Computed values

- Rh6Zn5Sb (space group Immm, #71): DFT (r2SCAN) E_f -0.51 eV/atom
- Y2ScRh3 (space group P4/mmm): DFT (r2SCAN) E_f -0.92 eV/atom
- LaMg7 (space group P-6m2): DFT (r2SCAN) E_f 0.03 eV/atom
- CaHgGa2Br8 (space group R-3): r²SCAN+rVV10 E_f -1.15 eV/atom
- YCdIn (space group P63mc): DFT (r2SCAN) E_f -0.56 eV/atom
- PdSnGe (space group F-43m, #216): DFT (r2SCAN) E_f -0.21 eV/atom
- Lu2Ni2In (space group P4/mbm): DFT (r2SCAN) E_f -0.52 eV/atom
- La2PtZn3Ge4 (space group P-4m2, #115): DFT (r2SCAN) E_f -0.64 eV/atom